First-principles data

When K₃LiMgP₁₄ [P1, triclinic] is calculated with LAK, the magnetization M is 0.00 μB per atom. When ordered InAs₀.₅P₀.₅ [I4̄2d, tetragonal] is calculated with HSE06 hybrid DFT, the theoretical E_gap is 0.84 eV. We ran r2SCAN meta-GGA on YTa₃O₉ [P2₁/m, monoclinic] and found that its K0 is 149 GPa. When Zn4Se3S [P-43m] is calculated with HSE06 hybrid DFT, the theoretical direct band gap is 2.64 eV. We ran Meep, on r2SCAN with the gap of HSE06 on ordered Zr₀.₅Ti₀.₅O₂ [Pca2₁, orthorhombic] and found that its zone efficiency of a planar lens at 365 nm is 83 %. We ran r2SCAN meta-GGA on Nb [Im3̄m, cubic] and found that its magnetization M is 0.00 μB per atom. When Gd₃LuGe₄O₁₄ [R3̄m, rhombohedral] (temperature: 300) is calculated with Boltzmann equation in r2SCAN, the r2SCAN BTE mode-averaged phonon linewidth normalized by frequency at 300 K is 2.86 % and the r2SCAN BTE coherent share of κ_lat at 300 K is 15.92 %. When K₄(O₂)Cl₂ [I4/mmm, tetragonal] is calculated with r2SCAN+rVV10, the K0 is 22 GPa.